DFT results

Compound & System & Method & Remark & Result \\
\hline
a-Hf$_{0.55}$La$_{0.36}$Ta$_{0.09}$O$_{1.865}$ & - & r2SCAN+rVV10 & a learned potential made the glass & harmonic specific heat at 500 K 0.334 J/g·K; harmonic specific heat at 600 K 0.343 J/g·K \\
a-Sn$_{0.58}$Zn$_{0.42}$O$_{1.58}$ & - & r2SCAN+rVV10 & a learned potential made the glass; this method failed its lab check; its conductivities tend to be low & thermal conductivity at 100 K from Allen-Feldman theory 0.463 W/mK; thermal conductivity at 150 K from Allen-Feldman theory 0.612 W/mK; thermal conductivity at 200 K from Allen-Feldman theory 0.714 W/mK; thermal conductivity at 250 K from Allen-Feldman theory 0.785 W/mK; thermal conductivity at 400 K from Allen-Feldman theory 0.895 W/mK; thermal conductivity at 500 K from Allen-Feldman theory 0.928 W/mK \\
a-SiAlO$_{x}$N$_{y}$ (Si:Al = 64:36, O:N = 87:13) & - & DFT-r2SCAN & a learned potential made the glass & formation energy per atom -2.671 eV per atom \\
Co$_{28}$Fe$_{54}$Hf$_{18}$ metallic glass & - & DFT-r2SCAN & a learned potential made the glass & harmonic specific heat at 500 K 0.308 J/g·K; harmonic specific heat at 600 K 0.311 J/g·K \\
a-Ge$_{15}$In$_{13}$Se$_{72}$ & - & r2SCAN+rVV10 & a learned potential made the glass & density ρ 4.61 g/cm3 \\
amorphous Si53H26N11C10 at 2.254 g/cm³ & - & r2SCAN+rVV10 & a learned potential made the glass; the alloy has partly unmixed & harmonic specific heat at 500 K 1.04 J/g·K; harmonic specific heat at 600 K 1.11 J/g·K \\
a-Ge$_{23}$Se$_{31}$Sn$_{14}$Te$_{32}$ & - & DFT-r2SCAN & a learned potential made the glass & ε$_{s}$ 23.759 \\
a-O$_{0.6667}$Zr$_{0.3333}$ & holes trapped by the film itself, mean across sites & DFT-HSE06 & this method missed its lab check; a learned potential made the glass & vertical defect level above E$_{v}$, charge state +1 to 0 2.56 eV; energy separation from the vertical +1 → 0 level up to the conduction band edge 2.65 eV \\